Crystal	Space group	Case	Functional	Lowest optical phonon at the zone centre (negative if imaginary) [cm⁻¹]
Sn3SSe2	C2/c	lattice fixed to that of Pb3SSe2	r2SCAN	-96.48